Simulation summary

Crystal	System	Theory	Remark	Result
Cd-doped InAlP2 (P-4m2, 1.4×10²¹ cm⁻³, 12.5% of Al sites substituted)	non-SOC calculation, ordered alloy host at its undoped r2SCAN lattice constants, periodic neutral impurity array	r2SCAN meta-GGA	not checked against measurements	rms hole–impurity matrix element times supercell volume at momentum transfer 0.78 Å⁻¹, 0.21 eV from the band edge 67 eV Å³
sodium-doped CdTe (F-43m) with a dopant concentration of 2.3×10²⁰ atoms/cm³ (1.56% of the cadmium replaced)	periodically arranged neutral impurities, cell dimensions from r2SCAN+rVV10 for the undoped crystal, no spin-orbit interaction	LAK on r²SCAN geometries	not checked against measurements	rms hole–impurity matrix element times supercell volume at momentum transfer 0.42 Å⁻¹, 0.12 eV from the band edge 34 eV Å³
silicon-doped InSb (F-43m) with a dopant concentration of 9.0×10²⁰ atoms/cm³ (6.25% of the antimony replaced)	periodically arranged neutral impurities, cell dimensions from r2SCAN+rVV10 for the undoped crystal, no spin-orbit interaction	TASK on r²SCAN geometries	not checked against measurements	rms hole–impurity matrix element times supercell volume at momentum transfer 0.68 Å⁻¹, 0.27 eV from the band edge 37 eV Å³
γ-InSe (R3m) doped with Zn on 2% of the In sites (3.4×10²⁰ cm⁻³)	bulk, supercell with neutral dopants, site next to 3 Se and 1 In in the lower (−z) half-layer, fixed undoped r2SCAN+rVV10 lattice, Wyckoff site symmetry 3m, spin-orbit coupling omitted	TASK on r²SCAN+rVV10 geometries	not checked against measurements; another form is close in energy, and other methods may prefer it	rms hole–impurity matrix element times supercell volume at momentum transfer 0.62 Å⁻¹, 0.27 eV from the band edge 170 eV Å³
beryllium-doped AlAs (F-43m) with a dopant concentration of 3.4×10²⁰ atoms/cm³ (1.56% of the aluminum replaced)	non-SOC calculation, ordered array of neutral impurities, host at its undoped r2SCAN lattice constants	TASK on r²SCAN geometries	not checked against measurements	rms hole–impurity matrix element times supercell volume at momentum transfer 0.48 Å⁻¹, 0.13 eV from the band edge 36 eV Å³